mBEEF gives In₂GaAsSb₂ (I4̄m2) (remark: doubtful: it includes the strain energy of another functional's geometry) a formation energy of -0.22 eV atom⁻¹.
DFT-PBEsol predicts that ordered Ca₅N₂Se₁.₅S₀.₅ (P1) has a polycrystalline shear wave velocity of 3.073 km s⁻¹ and a Debye temperature (elastic) of 370.0 K.
optB86b-vdW gives NbRuCoAg (Pmmm) (remark: doubtful: it includes the strain energy of another functional's geometry) a formation energy of 0.10 eV atom⁻¹.
HSEsol+SOC gives InGa3Se4 (P63mc) a computed largest energy gap near the Fermi level of 1.415 eV and a computed energy of the lowest unoccupied state relative to the highest occupied state of 1.415 eV.
HSEsol gives an atomically thin sheet of GdSI (Pmmn) (2 layers) an E_vac − E_CBM of 3.93 eV.
EAM (force field) gives Co₇Pd₂Ni (P3m1) a G_VRH of 57.34 GPa, a VRH Young's modulus of 155.1 GPa, an elastic stiffness constant C11 of 256.8 GPa, an elastic stiffness constant C12 of 154.4 GPa, an elastic stiffness constant C13 of 117.6 GPa and an elastic stiffness constant C33 of 284.5 GPa.
DFT (r2SCAN) gives La₄MnOS₆ (P6₃mc) (remark: not the ground state) a maximum local spin moment of 4.398 μ_B.
hybrid DFT (HSE06) gives La₈CuSn₂ (P1̄) a DOS near EF (about ±0.4 eV) of 0.820 states/eV per atom.
HSE12s gives the (112̄0) face of ordered CaAuP₀.₅Sb₀.₅ (P3m1) (6.7 Å film) a computed lowest direct band-gap energy E_dir of 1.776 eV.
PBE0 predicts that Sc2S2Se (Immm) has a computed largest energy gap near the Fermi level of 2.923 eV and a computed energy of the lowest unoccupied state relative to the highest occupied state of 2.923 eV.
OFR2 predicts that a neutral missing nitrogen atom (VN) in ordered Hf₀.₅Ti₀.₅N (I4₁/amd) (32-atom cell, from the pure elements) (remark: doubtful: it includes the strain energy of another functional's geometry) has a formation enthalpy of 3.53 eV.
DFT (r2SCAN) gives the (110) face of Hf₄CN₃ (P4/mmm) (11.3 Å film) a DOS near EF (about ±0.2 eV) of 0.271 states/eV per atom.
DFT-PBEsol predicts that V5Cr4 (I4/mmm) has a lowest Γ-point phonon frequency excluding acoustic modes (imaginary reported as negative) of 171.9 cm-1.
DFT (r2SCAN) predicts that the (010) face of Pb₂Sn₂HgS₅ (Cm) (6.2 Å film) has a surface energy γ of 0.33 J/m2.
DFT (r2SCAN) predicts that gallium substituting for titanium (GaTi) in TiCr₂ (Fd3̄m) (1 in 8) has a ΔE_sub of 0.61 eV.
r2SCAN+D3(BJ) predicts that arsenic substituting for selenium (AsSe) in HfZr₂S₄Se₂ (P3̄m1) (1 in 8) (remark: doubtful: the moment doesn't fit the electron count, so bands are partly filled on this k-mesh) has a total spin magnetic moment of the cell of 0.750 μ_B and a maximum local spin moment of 0.236 μ_B.